Computed values

harmonic transition-state theory on optB88-vdW//rev-vdW-DF2 predicts that the elementary step CH3OH* → CH2OH* + H* on β-Mo2N(001) (Mo/N termination) (remark: the same calculation in rev-vdW-DF2 missed its lab check on barriers; the program warned about an electronic state) has a log10 of the reverse reaction rate per site in s⁻¹ at unit coverages and 300 °C of 3.7. harmonic transition-state theory on r²SCAN+rVV10//rev-vdW-DF2 predicts that the elementary step SiCl2I2* → SiCl2I* + I* over the silicon-terminated (021) facet of C49-phase TiSi2 (axis convention a < c < b) (remark: the same calculation in rev-vdW-DF2 missed its lab check on barriers; the surface itself rearranges; a bond is so stretched that an adsorbate may be little more than its pieces) has a log10 of the reverse reaction rate per site in s⁻¹ at unit coverages and 300 °C of -2.4. harmonic transition-state theory on rev-vdW-DF2 predicts that the surface reaction AlHCl_ads → AlH_ads + Cl_ads on single-crystal Ir(111) (remark: this method missed its lab check on barriers; the barrier may be far too high, as the path may not begin at the reactant's lowest pose) has a log10 of the reverse reaction rate per site in s⁻¹ at unit coverages and 300 °C of 10.3. harmonic transition-state theory on r²SCAN+rVV10//rev-vdW-DF2 predicts that OSiO* → SiO* + O* on Al/Ir-terminated IrAl(110) (remark: the same calculation in rev-vdW-DF2 missed its lab check on barriers; a pose that displaces a surface atom is lower) has a log10 of the reverse reaction rate per site in s⁻¹ at unit coverages and 300 °C of 7.9. harmonic transition-state theory on r²SCAN+rVV10//rev-vdW-DF2 gives the surface reaction H2O2_ads → OOH_ads + H_ads on single-crystal Rh(111) (remark: the same calculation in rev-vdW-DF2 missed its lab check on barriers; a bond is so stretched that an adsorbate may be little more than its pieces; only an estimate, as no saddle converged; the slab's lower magnetic state isn't used; further bonds break past the saddle) a log10 of the reverse reaction rate per site in s⁻¹ at unit coverages and 300 °C of 5.8. harmonic transition-state theory on optB88-vdW//rev-vdW-DF2 predicts that the dissociation step cyclo[CH(SiH3)CHCHCHCH]_ads → Cp_ads + SiH3_ads on a tetragonal MoSi2(112) slab terminated by Si (remark: the same calculation in rev-vdW-DF2 missed its lab check on barriers; the surface itself rearranges; a much lower path may exist) has a log10 of the reverse reaction rate per site in s⁻¹ at unit coverages and 300 °C of -1.2. harmonic transition-state theory on r²SCAN+rVV10//rev-vdW-DF2 gives the elementary step SiClCH2CHCH2* → CH2CHCH2* + SiCl* on NiSi(111) with mixed Ni/Si termination (remark: the same calculation in rev-vdW-DF2 missed its lab check on barriers) a log10 of the reverse reaction rate per site in s⁻¹ at unit coverages and 300 °C of -3.5. harmonic transition-state theory on r²SCAN+rVV10//rev-vdW-DF2 gives the reaction acac* + HI* → Hacac* + I* on Ru(0001) (Hacac: acetylacetone (enol), acac: acetylacetonate) (remark: the same calculation in rev-vdW-DF2 missed its lab check on barriers) a log10 of the reverse reaction rate per site in s⁻¹ at unit coverages and 300 °C of -2.4. harmonic transition-state theory on r²SCAN+rVV10//rev-vdW-DF2 predicts that the reaction Al(CH3)(Cp)* → Al(CH3)* + (Cp)* on Al-terminated θ-CuAl2(001) (remark: the same calculation in rev-vdW-DF2 missed its lab check on barriers) has a log10 of the reverse reaction rate per site in s⁻¹ at unit coverages and 300 °C of 8.8. harmonic transition-state theory on r²SCAN+rVV10//rev-vdW-DF2 gives the reaction Mo((CH3)3CN)2Cl2* + Al(CH3)3* → Mo((CH3)3CN)2Cl* + Al(CH3)3Cl* on Mo(110) (remark: the same calculation in rev-vdW-DF2 missed its lab check on barriers; a pose with a barely broken bond is lower; only an estimate, as no saddle converged) a log10 of the reverse reaction rate per site in s⁻¹ at unit coverages and 300 °C of 13.1. harmonic transition-state theory on optB88-vdW//rev-vdW-DF2 predicts that the reaction WOCl4* + H* → WOCl3* + HCl* on Si-terminated tetragonal WSi2(112) (remark: the same calculation in rev-vdW-DF2 missed its lab check on barriers; the surface itself rearranges; the saddle is only one stage's, and another may be higher; a lower path, on which other bonds change too, may exist; the barrier may be far too high, as the path may not begin at the reactant's lowest pose; DFT didn't follow the whole path) has a log10 of the reverse reaction rate per site in s⁻¹ at unit coverages and 300 °C of 1.5. harmonic transition-state theory on RPBE//rev-vdW-DF2 predicts that the reaction Al(CH3)Cl2* → AlCl2* + CH3* on Ni(111) (remark: no saddle, as the path falls straight to the products) has a log10 of the reverse reaction rate per site in s⁻¹ at unit coverages and 300 °C of 9.3 and a log10 of the reaction probability per incident gas molecule at 300 °C of -3.0.